Calculations on LiBTeO5 (Cc) with r2SCAN yield a cell volume per atom of 10 Å³ per atom.
With r2SCAN, we obtain for IrOs (P-3m1) an E_f of 0.0 eV atom⁻¹.